Computed values

Formula  Space group  Case  Theory  Remark  Result  observed
GdRh5Si3  #176  Gd-155 Mossbauer data  r2SCAN meta-GGA  -  Gd isomer shift relative to the SmPd3 source 0.48 mm/s; Mössbauer quadrupole coupling of gadolinium -2.51 mm/s; electric field gradient V_zz at Gd -5.69 ×10²¹ V/m²; EFG asymmetry parameter η at the Gd site 0.77  -
Cs3SrCd2F9  P-3m1  -  r2SCAN meta-GGA  -  average volume per atom 19.1 A^3/atom  -
CuCd3Cl8  #12  -  HSE06 hybrid DFT  -  max. abs. magnetic moment per Cu atom (within atomic spheres) 0.70 μ_B  -
Nb3C2  R-3c  -  r2SCAN meta-GGA  -  resistivity × MFP, worst axis 18.5 ×10⁻¹⁶ Ω m²  -
Mg5Ga2Bi  #140  -  r2SCAN meta-GGA  -  CIE L* 84; CIELAB a* (+ red, − green) -1; yellowness (b*) 0.00; chroma in the CIE L*a*b* colour space 1  -
BaCa2MgSi2O8  #147  -  r2SCAN meta-GGA  -  in-plane electron effective mass m*_ab 0.41 m0; electron effective mass along c 0.50 m0  -
PdGa2Al8  C2/m  -  r2SCAN meta-GGA  -  interband contribution to ε_2 at 3 eV 12; interband contribution to ε_2 at 5 eV 3.7  -
Ba5Ga2Si2  #46  -  r2SCAN meta-GGA  -  enthalpy of formation -0.38 eV atom⁻¹  -
Sr2MnAlTe5  #36  -  r2SCAN+rVV10  -  DOS at E_F with SOC 0.23 per eV per atom  -
MgGa4Al  P6/mmm  -  r2SCAN meta-GGA  -  average volume per atom 17.6 A^3/atom  -
PuBrCl  P3m1  -  r2SCAN+rVV10  -  electric field gradient V_zz at Br 3.70 ×10²¹ V/m²; EFG asymmetry parameter η at the Br site 0.00; Br quadrupolar coupling constant C_Q (absolute value) 27.6 MHz; Br NQR frequency ν_NQR (highest line) 13.8 MHz; electric field gradient V_zz at Cl 0.41 ×10²¹ V/m²; EFG asymmetry parameter η at the Cl site 0.00  -
Rb2CdI2Cl2  #139  -  r2SCAN with spin–orbit coupling  -  band gap E_g including spin-orbit coupling (r2SCAN) 2.55 eV  -
Rb2BiPuS4  #10  -  r2SCAN+rVV10  -  average volume per atom 28.4 A^3/atom  -
PdGa4Al  #140  -  r2SCAN meta-GGA  metallic, and in good metals electrons carry most of the heat  B/G 1.85; v_l 4.88 km/s; transverse acoustic velocity 2.73 km/s; mean acoustic wave velocity 3.04 km/s; Debye characteristic temperature 353 K; lower limit of lattice thermal conductivity 0.88 W/(m·K)  -
BaWO4  P21/m  -  r2SCAN shifted to the HSE06 gap  -  refractive index at 589 nm normal to the bc plane 2.03; RI at 589 nm (along c) 2.16; refractive index for 589 nm light polarised parallel to the b-axis 2.20  BaWO4 (tetragonal, I41/a): refractive index = 1.8405 (single crystal, at 589 nm, along c, 298 K), refractive index = 1.8426 (single crystal, at 589 nm, in the basal plane, 298 K)
C17H14O5S  #2  -  r2SCAN+rVV10  -  enthalpy of formation -0.24 eV atom⁻¹  -
Sr2ScWO6  P-1  -  r2SCAN+U  -  Néel temperature T_N 48 K; mean-field ordering temperature 100 K; Weiss temperature θ_W -97 K; energy span of the magnon dispersion 53 meV; fastest spin-wave speed 34 km/s; slowest spin-wave velocity v_sw 1.7 km/s  -
C8H20Cl3NPd  #12  -  r2SCAN+rVV10  -  average volume per atom 10.0 A^3/atom  -
CaMg2Ge  #129  -  r2SCAN meta-GGA  -  Fermi-level density of states 0.14 per eV per atom  -
Mg3Rh2Ag  #65  -  r2SCAN meta-GGA  -  bulk modulus 108 GPa  -
SrAu6Al  #123  -  r2SCAN meta-GGA  -  per-atom electron population of the occupied Au(5d) states 9.7; centroid of the occupied Au 5d PDOS (E_F = 0) -4.61 eV; per-atom electron population of the occupied Al(3p) states 2.5; centroid of the occupied Al 3p PDOS (E_F = 0) -4.32 eV  -
Y4P3S  #139  -  r2SCAN meta-GGA  -  C11 221 GPa; C12 30.0 GPa; C13 29.9 GPa; C33 220 GPa; C44 52.0 GPa; C66 52.2 GPa  -
Nb2GeSiSb2  P-4m2  -  r2SCAN meta-GGA  -  450 nm reflectance 55 %; 550 nm reflectance 49 %; 633 nm reflectance 48 %; 650 nm reflectance 48 %  -
Sr3Ca4Sn4  Immm  -  r2SCAN meta-GGA  -  average volume per atom 34.7 A^3/atom  -